barium zinc indium germanide Ba2Zn4InGe3 in P-4m2, no. 115, neutral vacant Ge site (4-fold site), 30-atom cell, from the pure elements | PET-OMat-S (machine-learned potential) | formation energy: 0.90 eV